DFT results

1. cubic Ca3AlO (space group Pm-3m), (100) slab: r²SCAN γ_surf 0.78 J/m2
2. orthorhombic PrSi (space group Pnma), (211) slab: r²SCAN γ_surf 1.05 J/m2
3. hexagonal Ni2HfSb (space group P6_3/mmc), (0001) slab, spin-unpolarized: r²SCAN (remark: perhaps lowered by a distortion) γ_surf 0.70 J/m2
4. Pb (space group Fm-3m), (311) surface: r²SCAN+rVV10 γ_surf 0.50 J/m2 [observed: Pb (Fm-3m): mean surface energy 0.62 J/m² (high temperature, near melting point)]
5. monoclinic LiTmMo2O8 (space group P2/c), (010) slab: r²SCAN γ_surf 0.48 J/m2
6. MgZnTi2O6 (space group R3), (0001) surface: r²SCAN γ_surf 0.99 J/m2
7. trigonal SrPdTeO6 (space group P312), (10-11) slab: r²SCAN (remark: may be polar) γ_surf 1.15 J/m2
8. Gd2Al3 (space group Fdd2), (001) surface: r²SCAN γ_surf 1.30 J/m2
9. triclinic Fe8TaO4(PO4)7 (space group P1), (001) slab: r²SCAN+U (remark: perhaps lowered by a distortion) γ_surf 0.64 J/m2
10. hexagonal CaPd2Au3 (space group P6/mmm), (20-21) slab: r²SCAN γ_surf 1.11 J/m2
11. Nb5Ge3 (space group I4/mcm), (114) surface: r²SCAN+rVV10 γ_surf 2.49 J/m2
12. luzonite-type InGa3P4 (space group P-43m), (210) surface: r²SCAN (remark: may be polar) γ_surf 1.08 J/m2
13. monoclinic Pd6Ag5Sn (space group P2/m), (12-2) slab: RPBE γ_surf 0.86 J/m2
14. MgGa2GeN4 (space group I-42m), (102) surface: r²SCAN γ_surf 2.03 J/m2
15. tetragonal ScTi2Co3 (space group P4/mmm), (001) slab: r²SCAN γ_surf 2.18 J/m2
16. NaBa4Al2B8O18Cl3 (space group P42nm), (100) surface: r²SCAN γ_surf 0.86 J/m2
17. hexagonal Hf2Ti3Ge3 (space group P6_3/mcm), (10-11) slab: r²SCAN (remark: perhaps lowered by a distortion) γ_surf 1.70 J/m2
18. monoclinic TiTa2Se4 (space group C2/m), (20-1) slab: r²SCAN γ_surf 0.34 J/m2
19. RbSbS3 (space group P21), (021) surface: r²SCAN+rVV10 γ_surf 0.30 J/m2
20. trigonal Zn2AlAsS2 (space group P3m1), (01-13) slab: r²SCAN γ_surf 0.70 J/m2
21. tetragonal MgHf2Ni9 (space group P4/mmm), (100) slab: r²SCAN γ_surf 2.35 J/m2
22. Hf2TlC MAX phase, (0001) slab: r²SCAN γ_surf 1.80 J/m2
23. trigonal PbPt2O6 (space group P-31m), (0001) slab: r²SCAN γ_surf 0.59 J/m2
24. monoclinic La3Si2O7Cl3 (space group P2_1), (010) slab: r²SCAN γ_surf 0.53 J/m2
25. monoclinic Cu2HgSnTeSe3 (space group Cm), (001) slab: r²SCAN γ_surf 0.27 J/m2
26. rhombohedral Sr12CaAu7 (space group R-3), (4-1-32) slab: r²SCAN γ_surf 0.43 J/m2
27. orthorhombic Gd3FeO6 (space group Cmc2_1), (131) slab: r²SCAN (remark: may be polar) γ_surf 1.25 J/m2
28. monoclinic Au2SnSe3 (space group Cc), (11-1) slab: r²SCAN+rVV10 γ_surf 0.36 J/m2
29. orthorhombic CuZn3InS5 (space group C222_1), (510) slab: r²SCAN γ_surf 0.54 J/m2
30. LaZnPb (space group P63/mmc), (10-13) surface: r²SCAN γ_surf 0.95 J/m2
31. anti-K2NiF4-type Sr4Sb2O, (001) slab: r²SCAN γ_surf 0.42 J/m2
32. monoclinic Ni3IrGe4 (space group Pm), (011) slab, spin-unpolarized: r²SCAN γ_surf 1.40 J/m2